First-principles data

Crystal, Case, Method, Result
gaseous SbF⁻, "doublet, anion of: antimony monofluoride", ωB97X-D3(BJ), interatomic distance d(Sb-F) 2.011 angstrom
gaseous SbF3⁺, "doublet, cation of: antimony trifluoride", ωB97X-D3(BJ), center–ligand internuclear distance R(Sb–F) 1.838 angstrom; minimum F-Sb-F angle 105 degrees; widest angle at antimony between two Sb–F bonds 106 degrees
gaseous SbFCl2⁺, "doublet, cation of: dichlorofluoroantimony", ωB97X-D3(BJ), interatomic distance d(Sb-F) 1.851 angstrom; center–ligand internuclear distance R(Sb–Cl) 2.241 angstrom; ∠Cl–Sb–Cl 111 degrees; angle Cl-Sb-F 104 degrees